Computed values

gaseous BCl2(OH2), name: aquadichloroboron by B2GP-PLYP-D3(BJ)//ωB97X-D3(BJ) (remark: not checked against measurements) => vertical ionization energy 7.33 eV, adiabatic ionization energy 5.62 eV, vertical electron affinity 0.13 eV, adiabatic electron affinity (the anion is in loosely held pieces) 1.54 eV, anion vertical detachment energy (the anion is in loosely held pieces) 2.57 eV